Calculated properties

Calculations on Ca5N2SSe [Cm, No. 8] with PBEsol yield an energy of mixing from Ca5N2Se2 and Ca5N2S2 in the C2/m structure of 2.400 meV/atom.